First-principles data

| crystal | symmetry | method | Vzz at the Ni nucleus [×10²¹ V/m²] | asymmetry parameter of the electric field gradient at Ni | size of the Ni NMR quadrupolar coupling CQ [MHz] | frequency of the uppermost Ni NQR line [MHz] |
|---|---|---|---|---|---|---|
| copper nickel aluminum sulfide (Cu2NiAlS4) | #5 | r²SCAN | 5.51 | 0.45 | 21.6 | 11.1 |